| Crystal | Symmetry | System | Theory | Remark | Result |
|---|---|---|---|---|---|
| aqueous [ReO3(H2PO4)(H2O)2] | - | distorted octahedral, singlet, ligand bound by 1 phosphoryl O, protonated at phosphoryl O ×2; ligand, in any protonation state: phosphate | ωB97M-V/SMD//B3LYP-D4 with no outer waters | - | intrinsic atomic orbital charge on Re 2.19 e; intrinsic atomic orbital charge on the H2PO4 ligand -0.54 e; mean intrinsic atomic orbital charge per oxo ligand -0.63 e; mean intrinsic atomic orbital charge per water ligand 0.12 e; intrinsic atomic orbital charge on the most positive H 0.448 e |
| gaseous Cu(dmae)2 | - | name: bis(2-dimethylaminoethoxo)copper | G0W0@ωB97X-D3(BJ)//ωB97X-D3(BJ) | not checked against measurements | binding energy of occupied level 25 (counted from the highest, with levels of like energy grouped) 13.2 eV; binding energy of occupied level 26 (counted from the highest, with levels of like energy grouped) 13.4 eV; binding energy of occupied level 27 (counted from the highest, with levels of like energy grouped) 13.4 eV; binding energy of occupied level 28 (counted from the highest, with levels of like energy grouped) 13.8 eV; binding energy of occupied level 29 (counted from the highest, with levels of like energy grouped) 14.1 eV; binding energy of occupied level 30 (counted from the highest, with levels of like energy grouped) 14.1 eV |
| bixbyite In₂O₃ | Ia-3, no. 206 | Zr–F defect pair (Zr_In–Fᵢ), charge +1, spin 1/2, on the In site with 6 O at a mean 2.19 Å, about C1 symmetry, nucleus: Zr with 6 O at 2.08 to 2.19 Å and 1 F at 2.09 Å, part of the defect, 2.14 Å from the atom with the most spin | PBEsol on HSE06 geometries | a lower, rearranged state exists; the isotropic part lacks core polarization | axial ⁹¹Zr hyperfine coupling b (A∥ = a + 2b) -0.71 MHz |
| o-HfO₂ | Pca2₁, no. 29 | C–Ta defect pair (C_O–Ta_Hf), most stable configuration of each charge state | HSE06 | not checked against measurements | change in formation energy at a hydrostatic volume change of -1.5% (charge +3, Fermi level at the valence band top) 85 meV; change in formation energy at a hydrostatic volume change of +1.5% (charge +3, Fermi level at the valence band top) -105 meV; change in formation energy at -2% biaxial strain in the (001) plane (charge +3, Fermi level at the valence band top) 216 meV; change in formation energy at +2% biaxial strain in the (001) plane (charge +3, Fermi level at the valence band top) -258 meV; change in formation energy at -1% strain under uniaxial stress along [100] (charge +3, Fermi level at the valence band top) 50 meV; change in formation energy at +1% strain under uniaxial stress along [100] (charge +3, Fermi level at the valence band top) -55 meV |
| gas-phase protolysis TaH3Cp2 + N2H4 → TaH3(NH2NH)Cp + CpH | - | - | r2SCAN-D4//ωB97X-D3(BJ) | the same calculation in ωB97M-V missed its lab check on activation energies | activation enthalpy at 298 K (from separated reactants, singlet path) 107.5 kJ/mol |
| 4H-SiC | - | C–F defect pair (C_Si–F_C), 4H polytype, charge -1, on the C site with 4 Si at 1.88 to 1.90 Å and the Si site with 4 C at 1.89 to 1.90 Å, atom: C with 3 C at 1.61 to 1.62 Å, part of the defect | PBEsol ΔSCF on r2SCAN geometries | such values missed their lab check | core-level C 1s binding-energy shift (relative to the mean over C's sites in the perfect crystal) 0.82 eV |
| gaseous VCl3(OtBu) | - | name: (tert-butoxo)trichlorovanadium | r2SCAN-D4//ωB97X-D3(BJ) | not checked against measurements | vertical ionization energy 8.01 eV; adiabatic ionization energy 7.72 eV; vertical electron affinity 2.15 eV; adiabatic electron affinity 2.80 eV; anion vertical detachment energy 3.20 eV |
| θ-Al2O3 | C2/m | N on O's site next to a vacancy of Al, charge -2, spin 1, on the Al site with 4 O at a mean 1.77 Å and the O site with 3 Al at a mean 1.83 Å, about Cs symmetry, nucleus: Al with 6 O at 1.84 to 1.96 Å, part of the defect, 3.53 Å from the atom with the most spin | HSE06 | the isotropic part lacks core polarization | isotropic ²⁷Al hyperfine coupling a -0.17 MHz; axial ²⁷Al hyperfine coupling b (A∥ = a + 2b) 0.45 MHz |